DFT results

Q: What does RPBE//r2SCAN+rVV10 give for the etch step (*O)SiF3 + NH3(g) → *OH + SiF3(NH2)(g) (NH3 breaking the last Si-O back bond; once the site has reacted with 2 HF) on amorphous SiO₂ with a surface OH density of 4.1 nm⁻² (Si site with initial Si-F bond lengths of 1.56, 1.57 and 1.57 Å and Si-O of 1.60 Å, cleavage of the 1.60 Å bond, 1.45 nm² surface cell) (remark: not checked against measurements; one patch of a glass that a learned potential made; one site of one small amorphous model; the surface is metastable, as it has a lower form)?
A: The adsorption energy before reaction (negative if bound) is -0.43 eV, the reaction energy (from the separated reactants to the separated products) is 0.25 eV, the reaction energy (from the separated reactants to the adsorbed products, before desorption) is 0.16 eV and the desorption energy of the gaseous product is 0.09 eV.

Q: What does r2SCAN meta-GGA give for a substitutional Ag impurity at the Ga site in monoclinic Ga₂O₃ (4i Wyckoff site, 6 O neighbours, mean distance 2.00 Å) (remark: this charge state isn't settled)?
A: The distance from the Ag atom to its nearest neighbour, O (charge +2) is 1.99 Å, the displacement of the Ag atom from the lattice site (charge +2) is 0.07 Å, the distance from the Ag atom to its nearest neighbour, O (charge +1) is 1.99 Å, the displacement of the Ag atom from the lattice site (charge +1) is 0.06 Å, the distance from the Ag atom to its nearest neighbour, O (charge 0) is 2.08 Å and the displacement of the Ag atom from the lattice site (charge 0) is 0.03 Å.